First-principles data

At the HSE06+D3(BJ)-ATM level, the (11-20) face of MgZnSe2 in R3m (film thickness 12.2 Å) shows an electron affinity χ of 3.39 eV.
At the DFT (LDA) level, a slab cut parallel to the (110) plane of InP (roughly 8 angstroms thick) shows an electron affinity χ of 4.31 eV.